oxygen vacancy in 4:1:1 amorphous In-Ga-Zn oxide (In:Ga:Zn cation ratio) (N = 174 atoms, sample 4) was studied in HISS + transition-state theory with r2SCAN prefactors (remark: a learned potential made the glass; not checked against measurements; corrected for the glass's own relaxation), where its log10 D_0 (cm²/s), q = +2, 100–400 °C equals -0.2.
interstitial H in amorphous Ga-Zn oxide (Ga:Zn = 1:5) (150-atom sample no. 1) was studied in HSE06 (relaxed in HSE06) + transition-state theory with r2SCAN prefactors (remark: a learned potential made the glass; the activation energy is too high, to judge by measurements), where its log10 D_0 (cm²/s), q = +1, 100–400 °C equals -0.5.
Within r2SCAN + transition-state theory, oxygen vacancy in 1:3:2 amorphous In-Ga-Zn oxide (In:Ga:Zn cation ratio) (N = 168 atoms, sample 2) (remark: a learned potential made the glass; not checked against measurements) is found to have a log10 D_0 (cm²/s), q = +2, 100–400 °C of -0.6.
Within DD-PBE0 + transition-state theory with r2SCAN prefactors, H interstitial in amorphous Ga-Zn-O (Ga:Zn = 5:1) (N = 174 atoms, sample 6) (remark: a learned potential made the glass; the activation energy is too high, to judge by measurements) is found to have a log10 D_0 (cm²/s), q = +1, 100–400 °C of -0.7.
Within DD-PBE0 + transition-state theory with r2SCAN prefactors, H interstitial in amorphous In-Ga-O (In:Ga = 2:1) (N = 180 atoms, sample 6) (remark: a learned potential made the glass; the activation energy is too high, to judge by measurements) is found to have a log10 D_0 (cm²/s), q = +1, 100–400 °C of -0.7.
H interstitial in amorphous Ga-Zn-O (Ga:Zn = 1:2) (N = 156 atoms, sample 1) was studied in r2SCAN + transition-state theory (remark: a learned potential made the glass; the activation energy is too high, to judge by measurements), where its log10 D_0 (cm²/s), q = +1, 100–400 °C equals -1.6.